Calculated properties

Calculations on HCHO* → CH2* + O* on Ru(0001) with r2SCAN+rVV10//rev-vdW-DF2 (remark: not checked against measurements) yield a reaction energy E_rxn, non-interacting separate adsorbates of -1.35 eV.
Calculations on the reaction GaMe3 → C3H8Ga* + H* (by C-H scission; GaMe3 = trimethylgallium) at a full inhibitor layer of butanethiol (bound by BuSH → C4H9S* + ½ H2; 5.9 per nm²), less one molecule per cell, on bare Mo(110) (1.54 nm² cell) with optB88-vdW//r2SCAN+rVV10 (remark: not checked against measurements; other bonds change too) yield an adsorbed-product state energy with respect to the isolated reactants of -0.69 eV.